compound	symmetry	case	method	remark	result
Mo$_{2}$GaC MAX phase	-	+2% equibiaxial strain in (0001)	HSE06 hybrid DFT	-	mean density of states in a window of roughly ±0.2 eV centred on E$_{F}$ 0.440 states/eV per atom; E$_{strain}$ 6.625 meV atom⁻¹; average of the two in-plane principal stresses (tension taken as positive) 4.493 GPa
YNiRh intermetallic	#187	-	DFT (PBEsol)	without LO-TO splitting	highest phonon wavenumber at q = 0 (without LO–TO splitting) 308 1/cm
TaAgPtPd intermetallic	#119	in the unit cell of TaRhPtPd	r2SCAN meta-GGA	-	electrical resistivity at 300 K 59.7 μΩ-cm
cesium potassium mercury selenide CsKHgSe$_{2}$	#119	-	LAK	-	calculated E$_{g}$^dir 0.464 eV
YPt2Al	R-3m	-	optB88-vdW	-	mean density of states in a window of roughly ±0.2 eV centred on E$_{F}$ 0.478 states/eV per atom; Fermi-surface average of v$_{F}$ 6.284 10⁵ m/s
calcium mercury fluoride Ca$_{2}$HgF$_{6}$	#71	under biaxial strain of +2.4% in the (001) plane, other dimensions fixed	HSE06 hybrid DFT	-	calculated energy band gap 5.01 eV
barium titanium palladium oxide Ba$_{2}$TiPdO$_{6}$	#225	-	DFT (PBEsol)	-	lowest zone-centre optic mode frequency (negative when imaginary) 129.4 1/cm; optical anisotropy Δn (n$_{e}$ − n$_{o}$) 0.000
SrNiTeO6	P312	+3.6% biaxial strain in the (0001) plane	SevenNet-0+D3(BJ) (machine-learned potential)	-	volume 13.8 Å³/atom
Mo$_{3}$W$_{2}$Ru intermetallic	#123	-	SevenNet-0 (machine-learned potential)	-	bulk modulus B$_{0}$ 278 GPa
rhombohedral BiAlO$_{3}$	#161	under biaxial strain of +2.4% in the (11-20) plane, other dimensions fixed	r2SCAN meta-GGA	without LO-TO splitting	highest phonon wavenumber at q = 0 (without LO–TO splitting) 719 1/cm
calcium aluminum selenide CaAl$_{2}$Se$_{4}$	#97	-	r2SCAN meta-GGA	-	length of lattice vector a 7.592 angstrom; unit-cell parameter c 6.169 angstrom; mass density 3.829 g/cc; mean nearest-neighbour distance 2.511 angstrom
lithium rhodium sulfide LiRhS$_{2}$	#164	-	r2SCAN+D3(BJ)	-	electron effective mass 0.60 m_0